{"compound": "silyl-transfer reaction NbI₅ + SiH₂Cl₂ → Nb(SiHCl₂)I₄ + HI in the gas phase", "method": "transition-state theory with Eckart tunneling on r²SCAN-D4//ωB97X-D3(BJ)", "remark": "not checked against measurements", "log10 of the bimolecular rate constant in cm³/(molecule·s) at 100 °C (high-pressure limit)": -29.0, "log10 of the bimolecular rate constant in cm³/(molecule·s) at 200 °C (high-pressure limit)": -26.2, "log10 of the bimolecular rate constant in cm³/(molecule·s) at 300 °C (high-pressure limit)": -24.3, "log10 of the bimolecular rate constant in cm³/(molecule·s) at 400 °C (high-pressure limit)": -23.0}
{"compound": "P-4m2 GaAlAs₂ with 6.8×10²⁰ C atoms/cm³ occupying 6.25% of the Ga positions", "system": "long-range-ordered alloy, regularly spaced neutral dopants, constrained to the pristine r2SCAN cell, no SO coupling", "method": "TASK on r²SCAN geometries", "remark": "not checked against measurements", "total magnetic moment per dopant [μ_B]": 0.75, "spin magnetic moment at the C site [μ_B]": 0.12, "moment carried by the atoms neighbouring carbon [μ_B]": 0.15}
{"compound": "diamond cubic Si", "system": "fluorine–platinum complex (Fᵢ–Pt_Si), net spin moment: 1 μB for charge 0, 0 μB for charge -1, metastable defect configuration for charge 0", "method": "DD-r²SCAN", "ΔQ (0/-1) [amu^½ Å]": 1.87, "ΔR_max between charge states 0 and -1 [Å]": 0.10}
{"compound": "polar orthorhombic Hf₀.₅Zr₀.₅O₂(001) thin film (space group Pca2_1) with silicon-terminated CoSi₂(001) top and bottom electrodes shorted together", "system": "8 cation planes thick, ordered alloy, fluorite-type CoSi2 strained to fit the film, abrupt single-domain model, polarization counted from cubic fluorite, with 1 O added for each outermost cation at its top interface", "method": "LDA on r²SCAN+rVV10 geometries", "remark": "not checked against measurements; the electrode is strained by up to 5.1%; an electrode reconstructed", "up-minus-down polarization difference in n-type SBH, averaged over both electrodes [eV]": -0.15, "energy of the up-polarized state relative to the down-polarized state [J/m²]": -0.08}
{"compound": "tetragonal HfSiO₄", "space_group": "I4₁/amd", "system": "silicon–silicon complex (Si_Hf–Si_Hf), charge 0, atom: O with 2 Si at 1.64 to 1.69 Å, 1.7 Å from the defect", "method": "r²SCAN", "QTAIM atomic charge of O in the ground state [e]": -1.60, "change in O Bader charge relative to the perfect crystal [e]": -0.12}
{"compound": "Nb2N", "space_group": "P-31m", "system": "Be migration by the vacancy mechanism, on Nb's site, paired with a vacancy of Nb", "method": "r²SCAN", "q_Bader(Be) at the transition state [e]": 1.19, "magnetic moment of Be at the transition state [μ_B]": 0, "relaxation volume ΔV_rel at the transition state [Å^3]": -7.4, "closest Be-N contact in the saddle-point configuration [Å]": 1.74}
{"compound": "amorphous indium gallium zinc oxide with an atomic ratio of In:Ga:Zn = 3:2:1", "system": "O atom (bonded to 2 In and 1 Ga at 1.85 to 2.28 Å), quenched sample no. 6, free of defects", "method": "LAK on r²SCAN geometries", "remark": "such values missed their lab check; a learned potential made the glass", "¹⁷O quadrupole coupling constant (C_Q) [MHz]": 4.82}
{"compound": "amorphous Ga2O3", "system": "O atom (bonded to 3 Ga; 3.10 Å from the defect) at an O vacancy (charge +2; the missing O was bonded to 3 Ga; nearest metals Ga at 2.0 Å, Ga at 2.2 Å, Ga at 2.6 Å, Ga at 3.1 Å and Ga at 3.4 Å)", "method": "r²SCAN", "remark": "not checked against measurements; a learned potential made the glass; without the cell's charged background, about 0.2 eV higher per unit of positive charge; with the core hole its sign may differ", "initial-state O 1s core-level shift (CLS) from the mean O binding energy in the defect-free film [eV]": 0.65, "change in the atom's initial-state O 1s binding energy on introducing the defect [eV]": 0.33}